First-principles data

HSE06 hybrid DFT predicts that O vacancy in a-InGaZnO4 (average of 4 sites, O surrounded by 2 In + 1 Zn) (remark: a learned potential made the glass; not checked against measurements) has a lowest single-hop barrier (charge +2, the vacancy moves) of 0.71 eV.